Computed values

- SiSe2 (#122), +3.6% biaxial strain in the (001) plane, other dimensions held: HSE06 computed smallest valence-to-conduction band gap at the same k-point 3.561 eV
- V2GaC MAX phase, +3% biaxial strain in the (0001) plane: r²SCAN (remark: doubtful) lowest q = 0 optical phonon frequency ν_opt (minus sign if imaginary) 99.86 cm⁻¹
- Mg2YNbO6 (magnesium yttrium niobium oxide) (#146): r²SCAN (remark: doubtful) CBM effective mass 2.14 m_e
- ZrSnSSe3 (#156), at 0.5 GPa: r2SCAN+D3(BJ) lowest q = 0 optical phonon frequency ν_opt (minus sign if imaginary) 25.26 cm⁻¹